Simulation summary

r²SCAN predicts that TiCd2 (P6/mmm) has a volume of 19.8 Å³ per atom. PBEsol gives Li2HfZnIn2 (I4mm) a volume of 17.5 Å³ per atom. PBEsol gives tetragonal Hf$_3$C$_2$N (I4/mmm, tetragonal) a volume of 12.0 Å³ per atom. optB88-vdW gives tetragonal Ba$_2$Zn$_2$OSe$_2$F$_2$ (I4/mmm, tetragonal) a volume of 19.4 Å³ per atom.